Calculated properties

HSE06 predicts that a pair made of a nitrogen atom occupying an oxygen lattice site and a fluorine atom occupying an oxygen lattice site (NO–FO) in o-HfO2 (space group Pca21) (charge -1, spin 1/2, on the O site with 3 Hf at a mean 2.10 Å and the O site with 4 Hf at a mean 2.18 Å, about C1 symmetry, nucleus: Hf with 7 O at 2.06 to 2.20 Å, 3.3 Å from the atom with the most spin) (remark: hardly checked against measurements for such a metal; this charge is never the stable one; the electron may be partly the host's own; the orbital term is left out, and may be large; the isotropic part lacks core polarization) has a smallest-magnitude principal value of the ¹⁷⁷Hf hyperfine tensor of -5.82 MHz, a ¹⁷⁷Hf principal hyperfine coupling constant (middle by magnitude) of -12.0 MHz and a ¹⁷⁷Hf A-tensor eigenvalue of largest magnitude of -12.8 MHz.